Calculated properties

Task: estimate the full matrix elements in PBEsol, on HSE06's bands result for InAlP2 (P-4m2).
Answer: hole mobility μ_h (full matrix elements) 220 cm²/Vs

Task: estimate the full matrix elements in PBEsol, on HSE06's bands result for CdAs2 (No. 98) (carriers: holes).
Answer: hole mobility μ_h (full matrix elements) 93 cm²/Vs

Task: estimate the full matrix elements in PBEsol, on HSE06's bands result for Cs3Ag3P2 (R-3m).
Answer: hole mobility μ_h (full matrix elements) 5 cm²/Vs

Q: What does full matrix elements in PBEsol, on HSE06's bands give for BeCd3Te4 (No. 215)?
A: The hole mobility μ_h (full matrix elements) is 71 cm²/Vs.